formula & space group & system & functional & lattice constant a [angstrom] & lattice constant b [angstrom] & cell parameter along the c axis [angstrom] & average nearest-neighbor distance at the 20-coordinate dopant site [angstrom] & volume change per atom [%] \\
\hline
monoclinic Ca3Pd2Au7 & C2/m & strontium atom occupying a calcium lattice site (Sr_{Ca}) (20-fold site), site fraction 1/9 & DFT-r2SCAN & 9.612 & 5.549 & 9.723 & 3.521 & 0.496 \\